Computed values

W2SSe3 (space group P3m1)
functional: PBE+D3(BJ)
calculated band gap: 0.88 eV